Computed values

Within HSE, Cd₄Cu₂S₅O (C2/m, #12) (at a pressure of 10 GPa) is found to have a calculated band gap of 0.00 eV.